[B3LYP-D4/C-PCM] the second transition state in the aqueous cleavage of the Si-Si bond of SiF3-SiH3 (a cluster model of silicon) by OH⁻, 3 further explicit waters, etchant at 1 mol/L, associative path; at this point: 2 H transfers: interatomic distance r(Si-Si) for the bond to the departing group = 2.347 angstrom, imaginary frequency magnitude = 260 cm⁻¹
[PBE0-D3(BJ)] gaseous Si(SiCl3)(OMe)3: Si-Si distance (centre to ligand) = 2.352 Å, Si-O bond length (central atom to ligand) = 1.620 angstrom, q_IAO of the central Si = 1.48 e, QTAIM charge on the central Si = 3.00 e
[B3LYP-D4/C-PCM] first transition state in the aqueous oxidation of the Si-Si bond of SiH2(SiH3)-SiH3 (a cluster model of silicon) by HO2⁻, 3 further explicit waters, etchant at 1 mol/L, multistep oxidation; at this point: Si-O forms: interatomic distance r(Si-Si) for the bond to the departing group = 2.338 angstrom, imaginary frequency magnitude = 54 cm⁻¹
[B3LYP-D4/C-PCM] second transition state in the aqueous cleavage of the Si-Si bond of Si(SiH3)3-SiH3 (a cluster model of silicon) by F⁻, 3 further explicit waters, etchant at 1 mol/L, direct path with no adduct; at this point: Si-O forms and H transfer: interatomic distance r(Si-Si) for the bond to the departing group = 4.678 angstrom, imaginary frequency magnitude = 1030 cm⁻¹, Si···O distance for the bond being formed = 2.352 angstrom, attack angle relative to the bond to the leaving group = 35 deg
[ωB97X-D3(BJ)] gas-phase oxidative addition Ru(chd)(CO)2 + Si2H6 → Ru(SiH3)2(chd)(CO)2, chd: 1,3-cyclohexadiene (remark: the path may end in a higher isomer of the product): Si–Si distance of the broken bond in the product = 4.69 angstrom, product Mayer bond order (MBO) for the broken Si–Si bond = 0.00, Ru-Si distance (shorter new bond in the product) = 2.42 Å, Ru-Si Mayer bond order (shorter new bond in the product) = 0.78, Ru-Si distance (longer new bond in the product) = 2.43 Å, Ru-Si Mayer bond order (longer new bond in the product) = 0.75
[B3LYP-D4/C-PCM] first transition state in the aqueous oxidation of the Si-Si bond of SiH(OH)-SiH2 in the ring SiH(OH)(SiH2)3 (a cluster model of amorphous silicon) by peracetic acid, 3 further explicit waters, etchant at 1 mol/L, multistep oxidation; at this point: Si-O forms and H transfer: interatomic distance r(Si-Si) for the bond to the departing group = 2.374 angstrom, imaginary frequency magnitude = 525 cm⁻¹, Si···O distance for the bond being formed = 2.156 angstrom, attack angle relative to the bond to the leaving group = 84 deg
[ωB97X-D3(BJ)] gas-phase reaction of Pt(PF3)3 with Si2H6 giving the oxidative-addition product Pt(SiH3)2(PF3)3 (remark: the path may end in a higher isomer of the product): Si–Si distance of the broken bond in the product = 4.87 angstrom, product Mayer bond order (MBO) for the broken Si–Si bond = 0.14, Pt-Si distance (shorter new bond in the product) = 2.43 Å, Pt-Si Mayer bond order (shorter new bond in the product) = 0.79, Pt-Si distance (longer new bond in the product) = 2.44 Å, Pt-Si Mayer bond order (longer new bond in the product) = 0.68
[B3LYP-D4/C-PCM] the second transition state in the aqueous oxidation of the Si-Si bond of SiH(SiH3)2-SiH3 (a cluster model of silicon) by HO2⁻, 3 further explicit waters, etchant at 1 mol/L, multistep oxidation; at this point: Si-O forms, Si-Si breaks, O-O breaks and H transfer: interatomic distance r(Si-Si) for the bond to the departing group = 2.509 angstrom, imaginary frequency magnitude = 259 cm⁻¹, Si···O distance for the bond being formed = 2.649 angstrom, attack angle relative to the bond to the leaving group = 40 deg